Simulation summary

1. VMoSi4 (Cmmm): DFT (PBEsol) (remark: doubtful: it includes the strain energy of another functional's geometry) formation energy per atom -0.56 eV/atom
2. NaFeBr$_{4}$ (P4/mmm, no. 123): SevenNet-l3i5 (machine-learned potential) formation energy per atom -0.64 eV/atom
3. MgZn$_{4}$O$_{5}$ (R$\bar{3}$m, no. 166): r2SCAN meta-GGA formation energy per atom -1.85 eV/atom
4. Pb2Cd2CuAu (F222): SevenNet-l3i5 (machine-learned potential) formation energy per atom -0.03 eV/atom
5. BaZrTe$_{3}$ (Pnma, no. 62): PET-OMAD-S (machine-learned potential) formation energy per atom -1.22 eV/atom
6. CdIn2SnO6 (P-3m1): r2SCAN+D3(BJ) formation energy per atom -1.59 eV/atom
7. TiTaMoCo$_{9}$ (P4mm, no. 99): RPBE (remark: doubtful: it includes the strain energy of another functional's geometry) formation energy per atom -0.09 eV/atom
8. TiV3O8 (P2/m): rVV10 formation energy per atom -2.71 eV/atom
9. InFeNAs (P3m1, no. 156): r2SCAN meta-GGA formation energy per atom 0.22 eV/atom
10. TiC$_{3}$O$_{8}$ (C2/m, no. 12): MACE-MPA-0 (machine-learned potential) formation energy per atom -0.43 eV/atom
11. Ni$_{2}$Cu$_{3}$Ag$_{3}$ (P$\bar{6}$m2, no. 187): DFT (PBEsol) (remark: doubtful: it includes the strain energy of another functional's geometry) formation energy per atom 0.33 eV/atom
12. Ni$_{2}$GeO$_{4}$F$_{2}$ (Pnma, no. 62): r2SCAN+rVV10 (remark: doubtful: it includes the strain energy of another functional's geometry) formation energy per atom -1.61 eV/atom
13. HfVS4 (Pc): r2SCAN meta-GGA (remark: doubtful: it includes the strain energy of another functional's geometry) formation energy per atom -1.24 eV/atom
14. NiAgCu$_{2}$ (R3m, no. 160): DFT (PBE) (remark: doubtful: it includes the strain energy of another functional's geometry) formation energy per atom 0.17 eV/atom
15. WMoO6 (P4/mmm): DFT (PBE) formation energy per atom -1.98 eV/atom
16. InGa3O6 (Cm): DFT (PBE) (remark: doubtful: it includes the strain energy of another functional's geometry) formation energy per atom -1.67 eV/atom